When a surface O atom (bonded to 3 Zr, and to Cl of the adsorbate; 0.5 Å below the adsorbate-free surface's top heavy atom) beside intact adsorbed ClF3 on bare monoclinic ZrO2(-111) (coverage 0.75 per nm²) is calculated with HSE06 ΔSCF on r²SCAN+rVV10 geometries (remark: its lab check passed, but had no case like this; at best metastable, as a reacted form is lower), the core-level O 1s binding energy (from the vacuum level of the adsorbate-free surface, calibrated to one measured line) is 536.00 eV and the core-level O 1s binding-energy shift (relative to the substrate's own line) is 0.82 eV.
When Co_Ga in ZB GaAs (charge -1, spin 3/2, about Td symmetry, nucleus: As with 4 Ga at 2.45 to 2.46 Å, 10.12 Å from the atom with the most spin, mean of 12 alike) is calculated with r²SCAN on HSE06 geometries, the quadrupole coupling eQVzz/h of ⁷⁵As is -1.56 MHz and the net spin on the atom (in its Voronoi cell) is 0.003 electrons.
We ran r²SCAN+rVV10 on the ligand transfer F* + AlCl(CH3)2 → Cl* + AlF(CH3)2, which hands Cl to a top La atom (originally bonded to 9 F; already with 1 Cl in place of as many F) on LaF3 (0001) surface (lateral cell area of 1.33 nm²) (remark: other bonds change too; the ligand ends on another atom) and found that its Cl-La distance in the product between the atoms that were meant to bond is 4.96 Å.
When S on O's site next to W on Hf's site in monoclinic HfO2 (space group P21/c) (charge +2, on the O site with 3 Hf at 2.04 to 2.14 Å) is calculated with r2SCAN (remark: such values missed their lab check), the initial-state O 1s binding-energy shift from the perfect crystal (one atom 2.1 Å from the defect's centre, the lower in value of 2 sorts there) is 0.64 eV, the initial-state O 1s binding-energy shift from the perfect crystal (one atom 2.1 Å from the defect's centre, the higher in value of 2 sorts there) is 0.99 eV, the initial-state O 1s binding-energy shift from the perfect crystal (one atom 2.2 Å from the defect's centre, the lower in value of 2 sorts there) is 0.90 eV, the initial-state O 1s binding-energy shift from the perfect crystal (one atom 2.2 Å from the defect's centre, the higher in value of 2 sorts there) is 1.74 eV, the initial-state O 1s binding-energy shift from the perfect crystal (one atom 2.8 Å from the defect's centre) is 1.36 eV and the initial-state O 1s binding-energy shift from the perfect crystal (one atom 3.0 Å from the defect's centre) is 1.23 eV.
When C_N in w-AlN (charge state +5, off-site C (interstitial–vacancy-like), free-carrier scattering neglected, defect concentration 1×10²⁰ cm⁻³, directionally averaged) is calculated with r²SCAN + T-matrix and Boltzmann transport (remark: this method missed its lab check on dopants that give free carriers; the defect's scattering is probably a little low), the lattice thermal conductivity at 300 K (with only the defect's force-constant change) is 97.3 W/(m K).
When the band of the Si-O stretch of O bonded to Hf and Si (mixed with the Hf-O stretch of O bonded to Hf and Si; one mode per cell) at the reacting site after the step O-SiMe3* + HfCl4 → O-HfCl3* + SiMe3Cl (earlier: SiMe3(NMe2) binds at O-H and loses NMe2 as HNMe2) on hydroxylated (101) face of α-cristobalite SiO2 with 4.9 OH nm⁻² present as single silanols (lateral cell size 1.6 nm²) is calculated with rev-vdW-DF2 (remark: the product may have lower forms), the mean length of the stretching bonds is 1.631 Å.
When a bilayer of CdI2-prototype CaBr2 with antiparallel layers sliding from the AbC AcB to the AbC BaC stacking (stacking listed bottom to top, anions in uppercase) is calculated with optB86b-vdW (remark: not checked against measurements; sensitive to the choice of valence shells), the interlayer binding energy is 13.56 meV/Å², the sliding barrier is 15.35 meV per unit cell, the sliding barrier per area is 1.003 meV/Å² and the peak interlayer shear stress is 210 MPa.
We ran PBEsol on HSE06 geometries on Ag_Ti in tetragonal SrTiO3 (space group I4/mcm) (charge -2, spin 1/2, about Ci symmetry, nucleus: Sr with 12 O at 2.54 to 3.13 Å, 3.41 Å from the atom with the most spin, mean of 4 alike) (remark: some of the distortion may be the host's own; the isotropic part lacks core polarization) and found that its isotropic ⁸⁷Sr hyperfine coupling a is 0.55 MHz and its axial ⁸⁷Sr hyperfine coupling b (A∥ = a + 2b) is -0.03 MHz.
We ran optB88-vdW//rev-vdW-DF2 on the reaction SiH2Cl2* → SiHCl2* + H* on Si-terminated tetragonal WSi2(112) precovered with 6.4 Br per nm² (1.24 nm² cell) (remark: the same calculation in rev-vdW-DF2 missed its lab check on clean surfaces' barriers; the layer has a lower arrangement that the search missed; the barrier may be too high, as the path starts above the reactants' lowest state; the surface itself rearranges; the layer rearranges into a higher form than its reference, and a lower one may exist; it binds differently on the clean surface) and found that its energy of the transition state less that on the clean surface, both relative to the gas is 1.31 eV.
When the dissociation of aqueous [Ce(NO3)(H2O)7]²⁺ into [Ce(NO3)(OH)(H2O)6]⁺ and H⁺ (ligand, in any protonation state: nitrate) is calculated with r²SCAN-D4/SMD//B3LYP-D4 with no outer waters and a literature proton hydration energy (remark: the same calculation in ωB97M-V/SMD missed its lab check; the method's mean absolute error on like measurements is 4.0 log units; Ce's f orbital was held fixed, which can move it by several kJ/mol), the pKa at 25 °C is 6.9.
When the reaction Si3H8* → SiH3SiHSiH3* + H* on Si-terminated NbSi2(10-12) precovered with 7.8 CH3O per nm² (simulation cell of 1.53 nm² in the surface plane) is calculated with RPBE//rev-vdW-DF2 (remark: the surface itself rearranges; the barrier may be too low, as DFT didn't follow the whole path), the energy of the transition state relative to the gas-phase reactant is 2.75 eV.
We ran HISS on the Si_N–H_i center in β-Si3N4 (3-coordinate N site, mean N–Si bond length 1.74 Å, spin-only moments 1 μB (charge -1) and 0 μB (charge -2), charge -1 in a higher-lying local minimum) (remark: one charge is never the lowest (negative U); the pair isn't bound at some charges; such values missed their lab check) and found that its vertical emission energy if radiative (electron capture at charge -1) is 1.09 eV, its vertical photoionization energy (electron release from charge -2) is 3.73 eV, its vertical emission energy if radiative (hole capture at charge -2) is 2.90 eV and its vertical photoionization energy (hole release from charge -1) is 5.53 eV.
When the reaction Co(iPr-dad)2* → Co(CH3CH(CH3)NCHCNCH(CH3)CH3)(iPr-dad)* + H* on Co/Si-terminated CoSi(100) precovered with 3.8 I per nm² (1.56 nm² cell, iPr-dad: 1,4-diisopropyl-1,4-diazabutadiene) is calculated with optB88-vdW//rev-vdW-DF2 (remark: the same calculation in rev-vdW-DF2 missed its lab check on clean surfaces' barriers; the search may have missed a lower arrangement of the layer), the activation barrier from the adsorbed reactant is 0.94 eV.
When the band of the bend of GeH bonded to three Si (4 modes per cell) at the reacting site before the step H* + H* → H2(g) (at two top atoms that face each other across a trough (Ge-H and Ge-H)) on H-covered Si(110) surface (lateral cell size 1.3 nm²) is calculated with rev-vdW-DF2 (remark: not checked against measurements), the infrared intensity (per cell, field normal to the surface) is 2.1 km/mol.
We ran r2SCAN on interstitial C next to interstitial O in 4H-SiC (space group P63mc) (4H polytype, charge -2, C1 symmetry, further mode above the host's phonon bands: the only one, largest on a C with 4 Si as neighbours) and found that its harmonic wavenumber is 1051 cm-1.
When Pt-doped Σ11 (113)[1-10] symmetric tilt grain boundary in fcc Cu (on the Cu site under the strongest compression, 1 solute/0.85 nm²) is calculated with r2SCAN (remark: this method missed its lab check), the segregation energy from a substitutional site in bulk Cu (negative if bound) is 0.04 eV.
When the bond-breaking step H2O2* → OOH* + hydrogen adatom on iridium (111) with a preadsorbed CO density of 7.8 nm⁻² (simulation cell of 1.03 nm² in the surface plane) is calculated with rev-vdW-DF2 (remark: this method missed its lab check on clean surfaces' barriers; the layer rearranges into a higher form than its reference, and a lower one may exist), the activation barrier from the adsorbed reactant is 0.56 eV.
When a Ga atom (bonded to 4 O; to 5 O without the defect; 2.23 Å from the defect) at an O vacancy holding one H (charge -1; as H on metal; the missing O was bonded to 1 In and 3 Ga; nearest metals Ga at 1.7 Å, Ga at 1.9 Å, Ga at 2.2 Å, In at 2.5 Å and Ga at 3.4 Å) in a-In-Ga-O (cation ratio In:Ga = 1:2) is calculated with r2SCAN (remark: not checked against measurements; a learned potential made the glass; it may ionize in a larger cell; metals trap two of the electrons, and in HSE06 such forms are almost never as stable as charge +1; without the cell's charged background, about 0.2 eV higher per unit of positive charge; with the core hole its sign may differ), the initial-state Ga 1s binding-energy shift (relative to its element's mean in the defect-free film) is 0.19 eV and the initial-state Ga 1s binding-energy shift (relative to the same atom without the defect) is 0.24 eV.
We ran optB88-vdW//rev-vdW-DF2 on Cl elimination from adsorbed SiH3Cl to adsorbed SiH3 on Si-terminated TaSi2(10-12) already carrying 9.2 Cl/nm² (simulation cell of 1.53 nm² in the surface plane) (remark: the same calculation in rev-vdW-DF2 missed its lab check on clean surfaces' barriers; the surface itself rearranges; the layer rearranges into a lower form than its reference; the layer has a lower arrangement that the search missed; the barrier may be too high, as the path starts above the reactants' lowest state; counts from the reactant's rearranged layer; the top may be too high, as its layer is in a higher form than the reactant's; may include a further rebuilding of the surface; the layer is metastable) and found that its activation barrier from the adsorbed reactant is 2.96 eV.
We ran r²SCAN+rVV10 on the etch step (*Ge)GeF3 + H2O(g) → *GeH + GeF3(OH)(g) (H2O breaking the last Ge-Ge back bond; once the site has reacted with 2 F2) on Ge(100)-(2×1), with one F on each dimer atom (1.28 nm² cell) (remark: not checked against measurements; may include the relief of strain in an etched pit; other bonds change too) and found that its reaction energy (from the separated reactants to the separated products) is 0.61 eV, its reaction energy (from the separated reactants to the adsorbed products, before desorption) is -0.14 eV and its desorption energy of the gaseous product is 0.75 eV.
We ran r²SCAN with half a core hole on an O atom (neighbours Zn at 2.03 Å (which has 4 O), Zn at 2.08 Å (4 O), In at 2.09 Å (5 O), In at 2.17 Å (5 O); 3.36 Å from the defect) at an O vacancy (charge +2; the missing O was bonded to 3 In; nearest metals In at 2.0 Å, In at 2.3 Å, Zn at 3.3 Å, In at 3.3 Å and In at 3.6 Å) in a-In-Zn-O (cation ratio In:Zn = 2:1) (broadening = 1 eV, energy calibrated to expt. ZnO peak) (remark: not checked against measurements; a learned potential made the glass; the structure isn't a minimum in HSE06; includes a lasting rearrangement of the glass) and found that its peak cross-section of the O K-edge absorption (1st of 4 peaks) is 0.97 Mb, its peak cross-section of the O K-edge absorption (2nd of 4 peaks) is 0.84 Mb, its peak cross-section of the O K-edge absorption (3rd of 4 peaks) is 0.89 Mb and its peak cross-section of the O K-edge absorption (4th of 4 peaks) is 0.47 Mb.
We ran r²SCAN+rVV10 on Ca,W-codoped polar orthorhombic HfO2 (Pca2₁) with 3.12% Ca and 3.12% W on the cation sites (0 GPa, Hf30CaWO64 quasirandom supercell, single configuration) and found that its mean Bader charge of Ca is 1.58 e, its mean Bader charge of Hf is 2.73 e, its mean Bader charge of W is 3.14 e and its mean Bader charge of O is -1.35 e.
When amorphous Ni45Al30O25 (melt-quenched, begun with parallel moments) is calculated with PBEsol (remark: its elements have begun to separate, so it may depend on the cell's size; a learned potential made the glass), the shortest distance from O to the nearest O is 2.37 Å, the shortest distance from O to the nearest Al is 1.70 Å, the shortest distance from O to the nearest Ni is 1.85 Å, the shortest distance from Al to the nearest Al is 2.62 Å, the shortest distance from Al to the nearest Ni is 2.18 Å and the shortest distance from Ni to the nearest Ni is 2.21 Å.
When iodine trapped by the iridium vacancy in tetragonal IrO2 (space group P42/mnm) (I at a site neighboring 6 O) is calculated with r2SCAN, the vibrational energy ħω of I in the fixed host (lowest of three modes) is 22 meV, the vibrational energy ħω of I in the fixed host (middle of three modes) is 26 meV and the vibrational energy ħω of I in the fixed host (highest of three modes) is 26 meV.